DFT results

compound & method & remark & result \\
\hline
free-standing 2H-MoTe2 monolayer with an H interstitial inside the layer & rev-vdW-DF2 & not checked against measurements & uncharged-defect formation energy (μ from H2 gas) 0.77 eV \\
free-standing 2H-MoS2 monolayer with an adsorbed Sb atom & r2SCAN+rVV10 & not checked against measurements & E_form of the neutral state, Sb-rich limit (μ_Sb = bulk Sb) 2.51 eV \\
Y-for-Se substitution in a freestanding 2H-phase MoSe2 monolayer & r2SCAN+rVV10 & a lower bound, as the guest's own compounds aren't counted; not checked against measurements & zero-charge defect formation energy, molybdenum-rich growth conditions, bulk hcp Y as reference phase 0.29 eV; zero-charge defect formation energy, selenium-rich growth conditions, bulk hcp Y as reference phase 1.31 eV \\
Cu substituting for N in free-standing single-layer h-BN & DFT-HSE06 & not checked against measurements & formation energy when neutral (from fcc Cu and N2 gas) 8.78 eV \\
C on Se's site in free-standing monolayer WSe2 (2H) under 2% biaxial compression & DFT-HSE06 & a lower bound, as the guest's own compounds aren't counted; not checked against measurements & E_form (neutral), W-rich, C from graphite 2.28 eV; E_form (neutral), Se-rich, C from graphite 3.23 eV \\
substitutional Bi on the S site in freestanding 1T-SnS2 monolayer & DFT-HSE06 & a lower bound, as the guest's own compounds aren't counted; not checked against measurements & E_f(q = 0), Sn-rich, μ_Bi = μ(solid Bi) 1.67 eV; E_f(q = 0), S-rich, μ_Bi = μ(solid Bi) 2.35 eV \\
substitutional H on the Se site in freestanding 1T-SnSe2 monolayer & rev-vdW-DF2 & depends on the cell's size; not checked against measurements & uncharged-defect formation energy (μ from H2 gas and solid Se) 1.26 eV \\
free-standing 2H-WS2 monolayer with an N interstitial inside the layer & rev-vdW-DF2 & the same atoms are lower as another defect; not checked against measurements & uncharged-defect formation energy (μ from N2 gas) 3.58 eV \\